First-principles data

Pt5 Rh4 (space group #139) by r2SCAN meta-GGA -> volume 15 Å³/atom
Au5Sn (space group R32) by BEEF-vdW (remark: doubtful: the k-mesh, or the interpolation on it, may be too coarse) -> density of states within about 0.4 eV of the Fermi level 0.263 states/eV per atom
Al4 Ir1 Ni2 Rh1 (space group #166), (11-20) surface, 6.2 Å thick film by DFT (PBEsol) -> density of states within about 0.2 eV of the Fermi level 0.480 states/eV per atom
In1 Mg3 Pd1, (001)-oriented slab, thickness ≈ 9 Å, indices referred to the ordered cell by TM (remark: doubtful) -> density of states within about 0.2 eV of the Fermi level 0.587 states/eV per atom
Co1 Fe1 Ni3 (space group #107), (100) surface, 4.9 Å thick film by PET-OMat-S (machine-learned potential) -> surface energy 2.4 J/m2
Br5 Cs2 Mo1 O1 (space group #107), (100) surface, 15.0 Å thick film by r2SCAN meta-GGA -> surface energy 0.1 J/m2
Cd2 Mg1 S2 Se1 (space group #8), neutral sulfur self-interstitial (S_i), supercell of 36 atoms by HSE06 hybrid DFT -> largest shift of a host atom 1.237 Å
C6 Nb4 Ta1 Ti1 (space group #1), neutral niobium vacancy (V_Nb) (site 4 of 4), 36-atom cell, μi = μi(pure element) by DFT-LDA (remark: doubtful: it includes the strain energy of another functional's geometry) -> formation energy 5.8 eV
Cu2VS4, Cl substituting for S in a sheet, 1 in 16 by vdW-DF-cx (remark: doubtful: the smearing may have much effect on the result) -> net spin moment of the cell 0.006 μB, largest spin moment on one atom 0.001 μB
I2 Nb1 Se2 (space group #12), 2D sheet, 1-layer slab by PET-OMAD-S+D3(BJ) (machine-learned potential) -> formation energy -0.6 eV/atom
Ca1 Cl3 K1 (space group #63), neutral calcium vacancy (V_Ca), 30-atom cell, μi = μi(pure element) by r2SCAN meta-GGA (remark: doubtful: the cell, or its vacuum, may be too small for this result) -> formation energy 10.0 eV
V3W (space group Fm-3m), (110) surface, 10.6 Å film by WC -> density of states within about 0.2 eV of the Fermi level 1.302 states/eV per atom